r²SCAN predicts that O trapped at a vacancy of N in Ti2N in P42/mnm (O next to 6 Ti) has a shortest O-Ti distance of 2.08 Å and a distance of O from the nearest ideal N site (a vacated one) of 0.00 Å.